Simulation summary

Calculations on SiCl3CH3/CoSi2(110) with mixed Co/Si termination with rev-vdW-DF2 yield a zero-point energy change on adsorption of 0.01 eV, a net Bader charge on the adsorbate of -0.02 e, a work function change on adsorption (one adsorbate per 1.21 nm²) of -0.31 eV and a highest harmonic wavenumber of the adsorbate of 3034 cm-1. Calculations on Al(MeCp) adsorbed on Al-terminated D023-ZrAl3(110) with rev-vdW-DF2 yield a zero-point energy change on adsorption of 0.03 eV, a net Bader charge on the adsorbate of 0.02 e, a work function change on adsorption (one adsorbate per 1.47 nm²) of -0.52 eV and a highest harmonic wavenumber of the adsorbate of 3147 cm-1.